## PbFBr (C2/m)
DFT-LDA results
calculated band gap E_g: 2.90 eV

## Zr2SOH2Br2 (Pm), +3.6% shear strain between [100] and [010]
DD-r2SCANH results
calculated smallest valence-to-conduction band gap at the same k-point: 3.903 eV
median optical excitation energy: 7.200 eV